DFT results

DFT-PBEsol predicts that Sc2Ni2Si [C2/c] has a calculated band gap of 0.0 eV.
DFT-r2SCAN predicts that a (1 0 1)-oriented surface of CdCoOS [P4/nmm] (slab thickness = 10.2 Å) has a calculated band gap of 0.7 eV.
evGW0@PBEsol gives Sr3CoC3P3 [P6_3/m] a calculated band gap of 0.9 eV.
LDA (VWN) predicts that a (0 0 1)-oriented surface of AgCuAu2Sn2 [Immm] (slab thickness = 6.8 Å) has a calculated band gap of 0.0 eV.
HSEsol gives Zn2SnSe4 [P-42m] a calculated band gap of 1.4 eV.
DFT-r2SCAN predicts that SrLaGe4 [I-4m2] has a calculated band gap of 0.0 eV.
DFT (LDA) predicts that a (1 1 0)-oriented surface of VTaNbC3 [I4mm] (slab thickness = 8.7 Å) has a calculated band gap of 0.0 eV.
HSEsol predicts that a (1 1 0)-oriented surface of MgY3Pd2CuAl2 [Amm2] (slab thickness = 3.8 Å) has a calculated band gap of 0.0 eV.
DFT-PBEsol gives the (010) surface of BeZnS2 [Cm] (9.0 Å film) a calculated band gap of 2.6 eV.
DFT-HSE06 predicts that the (110) surface of Ti4Al5 [I4/mmm] (12.2 Å film) has a calculated band gap of 0.0 eV.
sX-LDA predicts that a (11-20)-oriented surface of RbScGeBr6 [P312] (slab thickness = 7.0 Å) has a calculated band gap of 3.8 eV.
DFT-PBEsol predicts that a (1 1 0)-oriented surface of Pb2SnS3 [Pmmn] (slab thickness = 11.7 Å) has a calculated band gap of 0.8 eV.
HISS predicts that Au9Sn [C2/m] has a calculated band gap of 0.0 eV.
DFT (LDA) gives W4MoS6Te4 [Cm] a calculated band gap of 0.8 eV.
DFT-HSE06 predicts that WIr [P4/mmm] has a calculated band gap of 0.0 eV.
PBE0 predicts that Bi5SbTe2S7 [Cm] has a calculated band gap of 1.4 eV.
DFT-HSE06 gives perovskite RbCaH3 a calculated band gap of 4.5 eV.
DFT-PBEsol gives a (110)-oriented slab of NbPdZn2 (slab thickness of about 8 Å, indexed in the ordered cell, Nb atoms nearest the surface replaced with W) a calculated band gap of 0.0 eV.
DFT-PBEsol predicts that NdIrInAl2Ga2 [P-4m2] has a calculated band gap of 0.0 eV.
DFT-PBEsol predicts that a (0 1 0)-oriented surface of HfMnO4 [P2/c] (slab thickness = 5.1 Å) (remark: not the ground state) has a calculated band gap of 0.8 eV.
DFT-HSE06 predicts that Ta7Ir6 [R-3m] has a calculated band gap of 0.0 eV.
As measured, bulk BeO (P63mc) has a band gap of 10.6 eV. HISS predicts that a (1 1 0)-oriented surface of zinc-blende BeO (slab thickness = 13.4 Å) has a calculated band gap of 8.3 eV.
DFT-HSE06 predicts that the (100) surface of LuCoH3 [Cmcm] (3.5 Å film) has a calculated band gap of 0.9 eV.
DFT-PBEsol gives a (11-20)-oriented surface of Co2Pd2Ni [R3m] (slab thickness = 6.5 Å) a calculated band gap of 0.0 eV.